DFT results

1. α-cristobalite SiO2(101) with 4.9 single silanols per nm², band of the scissor of CH2 bonded to C and N (mixed with the scissor of CH2 bonded to two C; 3 modes per cell) at the reacting site after the step O-H* + SiMe3(NC4H8) → O-SiMe2(NC4H8)* + CH4, 1.6 nm² cell: DFT (PBEsol) (remark: such values missed their lab check in r2SCAN+rVV10; the product may have lower forms) harmonic band position averaged over modes with intensities as weights 1425 cm⁻¹